Calculated properties

DFT-PBEsol gives Mg3CaSr2 (space group P4/mmm) a volume of 33.6 Å³/atom.
DFT-r2SCAN predicts that TaGaO4 (space group Pnc2) has a volume of 10.6 Å³/atom.